DFT results

According to r²SCAN, Zr3O2S (P63/mmc) (on the lattice of Zr3C2S) has a density of states N(E) averaged over approximately EF ± 0.4 eV of 0.548 states/eV per atom.

According to LDA, YAg4Ga (F-43m) (remark: doubtful: it includes the strain energy of another functional's geometry) has a formation energy per atom of -0.18 eV/atom.

According to LDA, ScSi2 (P6/mmm) (on the lattice of YSi2) has a density of states N(E) averaged over approximately EF ± 0.2 eV of 0.673 states/eV per atom and a mean Fermi velocity ⟨vF⟩ of 5.717 10⁵ m/s.

According to HSE06, Ga5AlN4As2 (P3m1, no. 156) has a density of states N(E) averaged over approximately EF ± 0.4 eV of 0.073 states/eV per atom.

According to r2SCAN+SOC, Na2PbSnCl6 (R3, no. 146) has an atomic volume of 28.9 Å³/atom.

At the WC level, Mg2CoPtCu4 (I4/mmm) (remark: not the ground state) shows a density of states N(E) averaged over approximately EF ± 0.2 eV of 0.495 states/eV per atom, a DOS spin polarization near EF of -55.39 % and a highest spin magnetic moment among all atomic sites of 1.069 μ_B.

At the r2SCAN+SOC level, TiRh2 (Cmmm) (+1% biaxial strain in the (001) plane) shows a density of states N(E) averaged over approximately EF ± 0.2 eV of 0.662 states/eV per atom, an energy relative to the unstrained structure of 2.929 meV/atom and a mean biaxial stress (tension positive) of 3.149 GPa.

According to PBEsol, NbWGe2Si2 (Cmmm, no. 65) has an atomic volume of 14.6 Å³/atom.

According to PET-OMAD-S (machine-learned potential), YRu6P4 (P-6m2, no. 187) has a lowest optical-branch frequency at the BZ center (negative for an imaginary mode) of 78.33 cm⁻¹.

At the PBEsol level, AgSn2 (Fm-3m) shows a lowest optical-branch frequency at the BZ center (negative for an imaginary mode) of 95.24 cm⁻¹.

Experiment gives unstrained CdGeP2 (chalcopyrite, I-42d) a band gap of 1.72 eV (298 K, direct). According to HSE06, CdGeP2 chalcopyrite ((110)-plane biaxial strain: -3%, cell clamped out of plane) has a calculated lowest direct bandgap of 1.752 eV, an energy relative to the unstrained structure of 23.85 meV/atom and a mean biaxial stress (tension positive) of -6.020 GPa.

According to PET-OMat-S (machine-learned potential), TaZr2W3C3 (P3m1) has an atomic volume of 14.1 Å³/atom.